Computed values

1. corundum (aluminium oxide), Zr_Al–Cl_O center, charge +1, spin 1/2, about C1 symmetry, nucleus: Al with 6 O at 1.84 to 2.00 Å, 3.46 Å from the atom with the most spin: r2SCAN on HSE06 geometries e²qQ/h of ²⁷Al -4.63 MHz, Voronoi spin population of the atom 0.005 electrons
2. hydroxylated (101) face of α-cristobalite (SiO₂) bearing 4.9 Q³ silanols per nm², etch step (*CH2)SiF3 + H2O(g) → *CH3 + SiF3(OH)(g) (H2O breaking the last Si-C back bond), cell area 1.63 nm²: rev-vdW-DF2//r2SCAN+rVV10 (remark: r2SCAN+rVV10 missed its lab check on barriers) forward barrier from the adsorbed state 1.96 eV, ΔE_TS vs. isolated reactants 1.39 eV, energy barrier for the back reaction from the adsorbed product complex 2.64 eV
3. bare rutile SnO2(110), ordered monolayer of the phosphonic acid C12H24F3O3P (R-PO(OH)2 → RPO3H* + H*, R = 12,12,12-trifluorododecyl, H* on a surface anion), 3.11 molecules per nm², 2 per cell: BEEF-vdW on rev-vdW-DF2 geometries (remark: this kind of calculation missed its lab check; sensitive to the slab's thickness; such changes were mostly too negative; a proton has passed between the heads, so the equation gives their average form) work function change upon coating (vacuum level shift, no band bending) -0.69 eV
4. H_i near the Si₃N₄/Al₀.₂₅Ga₀.₇₅N interfaces (polar faces of Al₀.₂₅Ga₀.₇₅N), in amorphous Si₃N₄, 0.1 Å from interface 2 with N-face Al₀.₂₅Ga₀.₇₅N(0001̄), bonded to 1 N in charge state +1 and to 1 Si in charge state -1: DFT-r2SCAN (remark: one site in one model; one charge is only metastable; includes a wider rearrangement of the stack; its depth differs with its charge; the same calculation in HSE06 missed its lab check) (+1/-1) charge transition level above the VBM of Al₀.₂₅Ga₀.₇₅N 3.07 eV
5. model 3 of the SiO₂/Si(001) interface, Si dangling bond (backed by three Si, a centre of the Pb family) with added S near the interface, 0.9 Å on the silicon side of interface no. 1: DFT-r2SCAN (remark: one site in one model; the site was built around H, so may be tight; a lower structure may be missing; the passivant also bonds to other atoms; its rebonding leaves an atom further out short of a bond; not checked against measurements) binding energy E_b referenced to an isolated S atom, positive for a bound state, with the defect charge unchanged at +1 4.43 eV, binding energy E_b referenced to an isolated S atom, positive for a bound state, with the defect charge unchanged at 0 4.25 eV, binding energy E_b referenced to an isolated S atom, positive for a bound state, with the defect charge unchanged at -1 3.95 eV, binding energy relative to an isolated S atom with the Fermi level at the Si valence band maximum (positive = bound) 4.28 eV, E_b vs. free S atom (E_F at Si midgap, positive if bound) 4.25 eV, BE relative to gas-phase atomic S (E_C − E_F = 0 in Si, positive = favorable binding) 4.08 eV
6. the gas-phase oxidative addition CoH(PF3)3 + NH3 → CoH2(NH2)(PF3)3: transition-state theory with Eckart tunneling on PBE0-D3(BJ)//ωB97X-D3(BJ) (remark: the same calculation in ωB97M-V missed its lab check on rates; a lower saddle may exist; needs a change of spin, so may be far slower; may be far slower at low pressure; the pair may be trapped as a complex; a path in another spin may be far faster) log10 of the rate constant in cm³ molecule⁻¹ s⁻¹ (100 °C, quintet path, high-pressure limit) -55.6, log10 of the rate constant in cm³ molecule⁻¹ s⁻¹ (200 °C, quintet path, high-pressure limit) -46.4, log10 of the rate constant in cm³ molecule⁻¹ s⁻¹ (300 °C, quintet path, high-pressure limit) -40.4, log10 of the rate constant in cm³ molecule⁻¹ s⁻¹ (400 °C, quintet path, high-pressure limit) -36.1
7. baddeleyite-type (P21/c) ZrO₂ with Sr substituting 3.12% of the cations, dopant-compensating vacancies on 1.56% of the O sites and additional uncompensated vacancies on 3.12% of the O sites, fully relaxed, single Zr₃₁SrO₆₁ SQS: DFT-PBEsol (remark: not checked against measurements) relative energy (polar Pca2_1 phase = 0) -31.5 meV per formula unit
8. gas-phase dissociation Te(OH)(OtBu) → Te(OH) + OtBu: ωB97M-V//ωB97X-D3(BJ) (remark: not checked against measurements) dissociation energy at 0 K 2.41 eV
9. reaction Co(Me-amd)2* + H* → Co(Me-amd)* + HMe-amd* on Co/Si-terminated CoSi2(110), HMe-amd: N,N'-dimethylacetamidine, Me-amd: N,N'-dimethylacetamidinate: optB88-vdW//rev-vdW-DF2 (remark: the same calculation in rev-vdW-DF2 missed its lab check; the saddle is only one stage's, and another may be higher; DFT didn't follow the whole path) activation barrier from reactants adsorbed at infinite separation 1.12 eV
10. Si–Ge oxidation by H₂O₂(aq) in SiGe modeled as the Si(OH)₃-Ge(SiH₃)₃ cluster, reactants plus 3 explicit H2O, etchant conc. 1 M, multistep oxidative route: PBE0-D3(BJ)/SMD//B3LYP-D4 (remark: this method missed its lab check; in ωB97M-V/SMD it lies below a neighboring minimum, so is no barrier from that side) ΔG‡(TS1) vs. separated reactants (Si–O formation + H transfer, 25 °C) 66.8 kJ/mol
11. NH₂/NH-terminated β-Si₃N₄(0001) (6.0 NH₂ nm⁻², 6.0 NH nm⁻²), band of the rock of CH3 bonded to O (4 modes per cell) at the reacting site after the step N-H* + SiPh(OMe)3 → N-SiPh(OMe)2* + MeOH, 1.5 nm² surface cell: r2SCAN+rVV10 (remark: not checked against measurements; the product may have lower forms) surface-normal component of the infrared intensity per cell 8.2 km/mol
12. W₂N (ditungsten nitride) (space group I4₁/amd), freestanding 0.79-nm-thick (001)-oriented thin film, 12-layer slab, W termination on both surfaces, cleavage plane 0.14 Å above the next N plane, 300 K, transport along the lower-conductance in-plane ⟨100⟩ direction: PBEsol + non-self-consistent spin-orbit coupling on rescaled r2SCAN geometries (remark: not checked against measurements) Sharvin conductance per width G_Sh/W at a Fermi-level offset of -0.2 eV 5.76 G₀/nm, Sharvin conductance per width G_Sh/W at a Fermi-level offset of -0.1 eV 5.53 G₀/nm, Sharvin conductance per width G_Sh/W at a Fermi-level offset of +0.1 eV 4.29 G₀/nm, Sharvin conductance per width G_Sh/W at a Fermi-level offset of +0.2 eV 4.54 G₀/nm
13. the reaction AlH(CH3)2* → Al(CH3)2* + H* on Al/Ir-terminated IrAl(110) precovered with 3.9 Al per nm², 1.02 nm² cell: rev-vdW-DF2 (remark: this method missed its lab check on clean surfaces' barriers; no saddle was found on the path) maximum energy along the proposed path relative to the separately adsorbed products 1.20 eV, maximum energy along the proposed reaction path, relative to the gas-phase reactant -1.47 eV
14. the reaction SiBr2Cl2* → SiBr2Cl* + Cl* on Si-terminated ZrSi2(021) (axes c < a < b): RPBE//rev-vdW-DF2 (remark: not checked against measurements) reaction energy with each species adsorbed separately -1.22 eV
15. bixbyite indium sesquioxide (space group Ia3̄), point defect Rh_In, charge +2, spin 1, on the In site with 6 O at a mean 2.18 Å, about Ci symmetry, nucleus: O with 1 Rh at 2.02 Å and 3 In at 2.22 to 2.28 Å, 2.02 Å from the atom with the most spin, mean of 2 alike: r2SCAN on HSE06 geometries (remark: in a test radical the isotropic part was over 25% off the all-electron value) ¹⁷O isotropic hyperfine coupling constant -1.24 MHz, anisotropic part b of the ¹⁷O hyperfine interaction (A∥ = a_iso + 2b) -2.53 MHz
16. single Sc antisite atom on the Si sublattice, 2.1 Å beneath the Sc-terminated (010) surface of ScSi, c shortest, b longest axis, Sc relaxes away from the substitutional position: BEEF-vdW on rescaled rev-vdW-DF2 geometries (remark: the same calculation in rev-vdW-DF2 missed its lab check on pure metals; a host atom moved far off its site; reference state: run without spin, though it may be magnetic) ΔE_seg (this site minus the equivalent site at 5.4 Å depth) -0.24 eV
17. AlN (aluminium nitride), Mg_Al–Ca_Al center, charge -1, spin 1/2, about Cs symmetry, nucleus: Al with 4 N at 1.89 Å, 4.15 Å from the atom with the most spin, mean of 2 alike: PBEsol on HSE06 geometries e²qQ/h of ²⁷Al 0.95 MHz, Voronoi spin population of the atom 0.000 electrons
18. I transfer to the surface (SiH₂I₂* → SiH₂I* + I*) on the Si-terminated (112) slab of tetragonal WSi₂ with a preadsorbed Cl layer of 8.0 atoms nm⁻², supercell area of 1.24 nm²: r2SCAN+rVV10//rev-vdW-DF2 (remark: the same calculation in rev-vdW-DF2 missed its lab check on clean surfaces' barriers; the surface itself rearranges; the layer rearranges into a higher form than its reference, and a lower one may exist; the layer has a lower arrangement that the search missed; counts from the reactant's rearranged layer; the top may be too high, as its layer is in a higher form than the reactant's; may include a further rebuilding of the surface; no saddle, and the path may rise further) maximum energy along the proposed path relative to the separately adsorbed products 3.23 eV
19. indium gallium oxide (amorphous, 1 In per 2 Ga), Ga atom (bonded to 6 O; 2.57 Å from the defect) at interstitial H (charge -1; as a hydroxyl; nearest metals Ga at 2.5 Å, Ga at 2.6 Å, In at 2.9 Å, In at 3.1 Å and Ga at 3.3 Å): DFT-r2SCAN (remark: such values missed their lab check; a learned potential made the glass; it may ionize in a larger cell; metals trap two of the electrons, and in HSE06 such forms are almost never as stable as charge +1) gallium-71 quadrupolar coupling C_Q -11.7 MHz, quadrupolar asymmetry parameter η_Q 0.76
20. clean m-HfO₂(1̄11), Cl atom (in Cl2Si; bonded to Si, and to Hf of the surface) of the adsorbed product of the step SiCl3* → SiCl2* + Cl* (earlier: Si2Cl6 dissociates at its bond to SiCl3; SiCl3 = trichlorosilyl), coverage = 0.76/nm2: r2SCAN ΔSCF on r2SCAN+rVV10 geometries (remark: not checked against measurements; the product may have lower forms) Cl 2p3/2 binding energy shift relative to Cl bonded to Si in gas-phase Si₂Cl₆ -1.00 eV, initial-state contribution to the Cl 2p3/2 core-level shift relative to Cl bonded to Si in gas-phase Si₂Cl₆ 0.15 eV, final-state term of ΔBE(Cl 2p3/2) vs. gas-phase Si₂Cl₆ (reference Cl bonded to Si) -1.15 eV
21. unfunctionalized RuAl(110), ordered monolayer of the carboxylic acid C5H10O2 (R-COOH → RCOO* + ½ H2, R = butyl), 2-molecule cell, 5.32 molecules/nm²: rev-vdW-DF2 (remark: r2SCAN+rVV10's magnetism here may be an artefact) n(gauche) for the tail bonds 0 per cell, mean molecule–substrate bond count 2 per molecule, average distance from the adsorbate's O to the surface Al atoms it is bonded to 1.91 Å, average distance from the adsorbate's O to the surface Ru atoms it is bonded to 2.13 Å
22. subsurface interstitial O under the stepped Ir(211) surface, the most weakly bound atom of an adsorbed layer of 15.1 O atoms/nm² (11 per cell), with the others left on the surface, most stable site up to 2.15 Å deep: BEEF-vdW on rescaled rev-vdW-DF2 geometries (remark: the same calculation in rev-vdW-DF2 missed its lab check on pure metals) energy difference ΔE with respect to O at the surface adsorption site -0.12 eV
23. gas-phase ion-pair formation e⁻ + RuH(iPr-amd)(CO)2 → RuH(iPr-amd)(CO)⁻ + CO⁺ + e⁻, iPr-amd: N,N'-diisopropylacetamidinato: ωB97M-V//ωB97X-D3(BJ) (remark: not checked against measurements) thermochemical onset at 0 K 14.85 eV
24. amorphous In-Ga-Zn oxide (In:Ga:Zn = 4:1:1), O atom (bonded to 3 In and 1 Zn; 3.18 Å from the defect) at an O vacancy holding one H (charge +1; as H on metal; the missing O was bonded to 2 In and 1 Ga; nearest metals Ga at 1.7 Å, In at 2.4 Å, In at 2.6 Å, In at 3.3 Å and In at 3.6 Å): DFT-r2SCAN (remark: such values missed their lab check; a learned potential made the glass; the sign means little, as η is near 1) nuclear quadrupole coupling constant C_Q of ¹⁷O -2.84 MHz, quadrupolar asymmetry parameter η_Q 0.98
25. Sb atom occupying an Ni site in amorphous Ni₅₀Ta₅₀, averaged over the different sites: PBEsol on r2SCAN geometries (remark: the same calculation in r2SCAN missed its lab check; a learned potential made the glass; some hops end in hardly any well; only 2 sites gave a value; sites were chosen for an easy hop of the host's atom) excess activation energy of vacancy-mediated hopping over Ni's own (hop barrier difference less vacancy binding) -0.53 eV
26. SiI₃N(CH₃)₂ on the Si/Ti-terminated C54 TiSi₂(131) surface (a < b < c setting): r2SCAN+rVV10//rev-vdW-DF2 (remark: the same calculation in rev-vdW-DF2 missed its lab check on binding energies; an adsorbed state has a lower form, perhaps behind a barrier; some starts fell apart, so it may be short-lived) free energy of adsorption with harmonic vibrational contributions at 200 °C and 10 Pa -0.35 eV, free energy of adsorption with harmonic vibrational contributions at 300 °C and 10 Pa -0.07 eV, free energy of adsorption with harmonic vibrational contributions at 400 °C and 10 Pa 0.21 eV
27. V₂N (divanadium nitride) (space group P3̄1m), Mg diffusion by exchange with a vacancy, at a V lattice site with a paired V vacancy, rich limits bounded by the pure elements or by spontaneously forming vacancies, no competing compounds included: PBEsol on r2SCAN geometries (remark: the same calculation in r2SCAN missed its lab check; diffusion in real samples may be far faster) activation energy of diffusion with equilibrium vacancies, V-rich 5.58 eV, activation energy of diffusion with equilibrium vacancies, N-rich 3.89 eV
28. indium gallium oxide (amorphous, 2 In per 1 Ga), O atom (bonded to 3 In and 1 Ga at 2.14 to 2.29 Å), pristine structure from quench run 3: r2SCAN with semicore states (remark: such values missed their lab check; a learned potential made the glass) nuclear quadrupole coupling constant C_Q of ¹⁷O 2.88 MHz
29. IrSi (iridium monosilicide) (space group Pnma), V_Si–I complex, 6 Ir and 4 Si around I, counting Si vacancy formation relative to pure Si, I supplied by HI with loss of H₂: r2SCAN+rVV10 on rescaled r2SCAN geometries (remark: not checked against measurements) solution energy without ZPE correction 4.00 eV, ZPE-corrected solution energy (ZPE from r2SCAN) 4.02 eV
30. amorphous Ga-Zn oxide (Ga:Zn = 1:2), O atom (bonded to 1 Ga and 3 Zn; 3.94 Å from the defect) at an O vacancy (charge 0; the missing O was bonded to 1 Ga and 3 Zn; nearest metals Zn at 1.7 Å, Zn at 1.8 Å, Zn at 1.9 Å, Ga at 3.0 Å and Zn at 3.2 Å): DFT-r2SCAN (remark: such values missed their lab check; a learned potential made the glass; includes a lasting rearrangement of the glass) nuclear quadrupole coupling constant C_Q of ¹⁷O -2.78 MHz, quadrupolar asymmetry parameter η_Q 0.66
31. single Co adatom at a close-packed step on vicinal Pt(100): transition-state theory on r2SCAN+rVV10 (remark: this method missed its lab check on barriers) terrace site-to-site jump frequency per path at 25 °C 2.5e-05 s⁻¹, terrace site-to-site jump frequency per path at 100 °C 0.075 s⁻¹, terrace site-to-site jump frequency per path at 250 °C 680 s⁻¹, terrace site-to-site jump frequency per path at 400 °C 110000 s⁻¹
32. amorphous In-Ga oxide (In:Ga = 1:5), O atom (bonded to 3 Ga; 3.80 Å from the defect) at an O vacancy (charge 0; the missing O was bonded to 4 Ga; nearest metals Ga at 1.5 Å, Ga at 2.0 Å, Ga at 2.3 Å, Ga at 2.4 Å and Ga at 3.3 Å): LAK on r2SCAN geometries (remark: such values missed their lab check; a learned potential made the glass) nuclear quadrupole coupling constant C_Q of ¹⁷O 2.78 MHz